DFT results

Task: estimate the ωB97M-V/SMD//B3LYP-D4 with no outer waters result for [WO₃(C₆H₅O)(OH)]²⁻ dissolved in water (distorted trigonal bipyramidal, singlet, ligand bound by 1 phenolic O; ligand, in any protonation state: phenolate).
Answer: Wiberg bond order from W to the ligand's phenolic O 0.34, smallest Wiberg bond order between W and an oxo ligand 1.40, greatest Wiberg BO of any W–oxo bond 1.43 and W–OH Wiberg bond index 0.64